Computed values

crystal, case, functional, remark, electric quadrupole coupling constant C_Q of the O-17 nucleus [MHz]
a-In-Zn-O (cation ratio In:Zn = 2:1), "O atom (bonded to 3 In; 2.68 Å from the defect) at an O vacancy holding one H (charge +1; as H on metal; the missing O was bonded to 4 In; nearest metals In at 1.9 Å, In at 2.4 Å, In at 2.4 Å, In at 2.8 Å and Zn at 3.5 Å)", LAK on r²SCAN geometries, such values missed their lab check; a learned potential made the glass, 3.89